DFT results

r2SCAN meta-GGA predicts that CrPd6Au5 (Immm) has a mean Bader basin volume V_Bader of Cr of 10.8 Å^3, a mean Bader basin volume V_Bader of Pd of 15.5 Å^3 and a mean Bader basin volume V_Bader of Au of 17.5 Å^3.

r2SCAN meta-GGA gives HfRh6Ga5 (Cmmm) a mean Bader basin volume V_Bader of Hf of 11.7 Å^3, a mean Bader basin volume V_Bader of Rh of 16.8 Å^3 and a mean Bader basin volume V_Bader of Ga of 11.4 Å^3.

r2SCAN meta-GGA gives Ca3Ni6Si2 (Im-3m) a mean Bader basin volume V_Bader of Ca of 13.2 Å^3, a mean Bader basin volume V_Bader of Ni of 15.0 Å^3 and a mean Bader basin volume V_Bader of Si of 17.6 Å^3.

r2SCAN meta-GGA predicts that Ti4MnIr (P4/mmm) has a mean Bader basin volume V_Bader of Ti of 12.2 Å^3, a mean Bader basin volume V_Bader of Mn of 18.2 Å^3 and a mean Bader basin volume V_Bader of Ir of 22.8 Å^3.

r2SCAN+rVV10 gives Tl2CuGeBr5 (Cmc21) a mean Bader basin volume V_Bader of Tl of 29.6 Å^3, a mean Bader basin volume V_Bader of Cu of 15.4 Å^3, a mean Bader basin volume V_Bader of Ge of 18.3 Å^3 and a mean Bader basin volume V_Bader of Br of 33.4 Å^3.

r2SCAN+rVV10 gives Ba3Pt2Bi3 (Cmcm) a mean Bader basin volume V_Bader of Ba of 28.5 Å^3, a mean Bader basin volume V_Bader of Pt of 29.8 Å^3 and a mean Bader basin volume V_Bader of Bi of 34.5 Å^3.

r2SCAN meta-GGA predicts that Ti4FeIr (P4/mmm) has a mean Bader basin volume V_Bader of Ti of 11.9 Å^3, a mean Bader basin volume V_Bader of Fe of 17.9 Å^3 and a mean Bader basin volume V_Bader of Ir of 22.2 Å^3.

r2SCAN+U predicts that MnZrTaO6 (P4_2nm) has a mean Bader basin volume V_Bader of Mn of 7.9 Å^3, a mean Bader basin volume V_Bader of Zr of 10.1 Å^3, a mean Bader basin volume V_Bader of Ta of 9.1 Å^3 and a mean Bader basin volume V_Bader of O of 13.1 Å^3.

r2SCAN meta-GGA predicts that SrGa2Al6 (P4/mmm) has a mean Bader basin volume V_Bader of Sr of 18.6 Å^3, a mean Bader basin volume V_Bader of Ga of 27.4 Å^3 and a mean Bader basin volume V_Bader of Al of 15.9 Å^3.

r2SCAN meta-GGA gives ScNb (P21/m) a mean Bader basin volume V_Bader of Sc of 13.1 Å^3 and a mean Bader basin volume V_Bader of Nb of 28.2 Å^3.

r2SCAN+rVV10 predicts that PdC6N2H18Cl2 (C2/m) has a mean Bader basin volume V_Bader of N of 11.3 Å^3, a mean Bader basin volume V_Bader of H of 6.3 Å^3, a mean Bader basin volume V_Bader of Pd of 18.1 Å^3, a mean Bader basin volume V_Bader of C of 8.7 Å^3 and a mean Bader basin volume V_Bader of Cl of 31.0 Å^3.

r2SCAN meta-GGA predicts that KMgVO4 (R-3) has a mean Bader basin volume V_Bader of K of 20.3 Å^3, a mean Bader basin volume V_Bader of Mg of 4.6 Å^3, a mean Bader basin volume V_Bader of V of 7.4 Å^3 and a mean Bader basin volume V_Bader of O of 16.4 Å^3.